| formula | space group | method | result |
|---|---|---|---|
| octalithium silicate | P6_3cm | Boltzmann equation in r²SCAN | share of the lattice thermal conductivity that is tunnelling between modes in r2SCAN at 300 K 9.20 %; ratio of the best direction's lattice thermal conductivity to the worst's at 300 K by the Boltzmann equation in r2SCAN 1.15; lattice thermal conductivity in its worst direction at 300 K by the Boltzmann equation in r2SCAN 7.87 W/(m K); mean width of the phonons, as a share of their frequency, in r2SCAN at 300 K 2.1 %; mean lattice thermal conductivity at 300 K by the Boltzmann equation in r2SCAN 8.66 W/(m K) |
| Na5O5Sb | C2 | r²SCAN | volume 13.1 Å³/atom |
| MnP-type ZrTe | Pnma | the Boltzmann equation for a metal (r²SCAN, scaled by Ziman's formula, with PBEsol's spin-orbit correction) | phonon-limited resistivity at 77 K by Ziman's formula in r2SCAN, with any correction for spin-orbit coupling 14.51 μΩ cm |
| S2Sc3Se | P-3m1 | r²SCAN | shear modulus 55 GPa; Young's modulus 139 GPa |